Calculated properties

## monoclinic SbAsOSeS (P2₁)
r2SCAN+D4 results
volume per atom: 24.4 Å^3/atom

## Ho5Tm3Ir2In2 (F-43m)
r2SCAN meta-GGA results
average energy of a set of vacancies: 2.02 eV

## triclinic Li₄Ge(C₆H₄O₂N)(C₆H₄O₃N)₃·4H₂O (P1)
r2SCAN+D4 results
remark: the magnetic order is undecided
net spin moment: 0.03 Bohr magnetons per atom

## CsTi8Ta8C8P4Se8 (P-6m2)
r2SCAN meta-GGA results
E_f: -1.05 eV per atom

## triclinic K₂(NO₂)(NO₃) (P1), (1 1 2)-oriented surface
r2SCAN meta-GGA results
remark: may be polar
γ_surf: 0.22 J/m2

## monoclinic Rb₄Sn₂Te₇ (C2/c)
DD-RSH-CAM results
bandgap calculated with the DD-RSH-CAM functional: 2.35 eV

## tetragonal La₂ZnSiN₄(1 1 0) (I4̄)
r2SCAN meta-GGA results
γ_surf: 0.91 J/m2

## cubic HgZnIn₄Se₈ (F4̄3m)
HSE06 hybrid DFT results
computed Eg (direct): 0.96 eV
computed Eg^SOC: 0.68 eV